Q: What does r2SCAN+rVV10 give for oxygen replacing tellurium in rhombohedral bismuth telluride (at the 6c lattice site, which has 3 bismuth and 2 tellurium atoms as neighbours (mean distance 3.36 Å))?
A: The minimum O–Bi interatomic distance in charge state 0 is 2.30 Å and the displacement of O from the lattice site in charge state 0 is 1.20 Å.